DFT results

Pd5PtGe3 in Amm2
functional: DFT (r2SCAN)
formation enthalpy: -0.52 eV per atom

Sc<sub>4</sub>SiSe<sub>3</sub> in #139
functional: SevenNet-0 (machine-learned potential)
formation enthalpy: -1.45 eV per atom

Cu<sub>3</sub>ScY<sub>2</sub> in #123
functional: SG4
remark: doubtful: it includes the strain energy of another functional's geometry
formation enthalpy: -0.21 eV per atom

Ni<sub>4</sub>CaSb<sub>2</sub> in #136
functional: DFT (LDA)
remark: doubtful: it includes the strain energy of another functional's geometry
formation enthalpy: -0.30 eV per atom

HfTi2Cu4Si4 in Imm2
functional: DFT-PBEsol
formation enthalpy: -0.52 eV per atom

GaCrSe<sub>3</sub> in #36
functional: rev-vdW-DF2
formation enthalpy: -0.52 eV per atom

Co<sub>5</sub>GeSi<sub>4</sub> in #83
functional: PET-OMat-S (machine-learned potential)
formation enthalpy: -0.33 eV per atom

Zr<sub>5</sub>Hf<sub>3</sub>C<sub>4</sub>S<sub>2</sub>O<sub>2</sub> in #6
functional: DFT-PBEsol
formation enthalpy: -1.64 eV per atom

AlTa<sub>2</sub>C MAX phase in #194
functional: r2SCAN+SOC
remark: doubtful: it includes the strain energy of another functional's geometry
formation enthalpy: -0.62 eV per atom

GaAl<sub>5</sub>Au<sub>3</sub>La<sub>3</sub> in #8
functional: PET-OMat-S (machine-learned potential)
formation enthalpy: -0.63 eV per atom

Mo<sub>10</sub>Ta in #12
functional: PET-MAD-S 1.6 (machine-learned potential)
formation enthalpy: -0.05 eV per atom

GaAgPtMg in #216
functional: MS-PBEl
remark: doubtful: it includes the strain energy of another functional's geometry
formation enthalpy: -0.50 eV per atom

Bi<sub>3</sub>S<sub>4</sub> in #166, freestanding sheet, layer count 1
functional: rVV10
formation enthalpy: -0.36 eV per atom

Ni<sub>2</sub>Cu<sub>2</sub>PdSc in #44
functional: DFT (r2SCAN)
formation enthalpy: -0.37 eV per atom

RhPtGe2 in Pmn21
functional: rev-vdW-DF2
remark: doubtful: it includes the strain energy of another functional's geometry
formation enthalpy: -0.45 eV per atom

TiZrHfTe<sub>6</sub> in #8
functional: SevenNet-0 (machine-learned potential)
remark: doubtful: it includes the strain energy of another functional's geometry
formation enthalpy: -0.82 eV per atom